Simulation summary

Ta4AuC2As (space group P-6m2)
functional: PET-OMat-S (machine-learned potential)
formation energy from the elements: -0.53 eV per atom